Computed values

According to LDA on r2SCAN+rVV10 geometries, an isolated slab with 6 metal-atom layers built from bulk ferroelectric Pca21 HfO2 in the (100) orientation (polar axis c, 1×2 cell, bare, doped with 2 La for Hf and 1 O vacancy per 51 Å² cell, dopants in the outermost cation layer) (remark: the same calculation in r2SCAN+rVV10 missed its lab check; the doped film is only metastable; the doped film is only metastable with the dopants in the middle) has a segregation energy, E(La at site) − E(La at slab centre) of -1.526 eV per La.